Simulation summary

crystal; space group; case; method; Seebeck coefficient at 300 K and a carrier concentration of 1e+18 cm⁻³ [μV K⁻¹]; Seebeck coefficient at 300 K and a carrier concentration of 1e+19 cm⁻³ [μV K⁻¹]; Seebeck coefficient at 300 K and a carrier concentration of 1e+20 cm⁻³ [μV K⁻¹]; Seebeck coefficient at 300 K and a carrier concentration of 1e+21 cm⁻³ [μV K⁻¹]
hexagonal CsSmS2; P63/mmc, No. 194; hole carriers; r2SCAN + spin-orbit coupling; 582; 384; 196; 69